Calculated properties

According to r²SCAN, a •N≡Ga2Al dangling bond with an added F, near the interface of Si3N4 on polar-face Al0.25Ga0.75N (1.1 Å inside Al0.25Ga0.75N from interface 2, Si3N4/Al0.25Ga0.75N on the (000-1) N face) (remark: one site in one model; the site was built around H, so may be tight; a lower structure may be missing; a nearby site is lower; a lower state of another sort isn't counted; not checked against measurements) has a binding energy of F referenced to interstitial F (6.0 Å into Al0.25Ga0.75N), Fermi energy at the VBM of Al0.25Ga0.75N, positive = bound of 2.51 eV.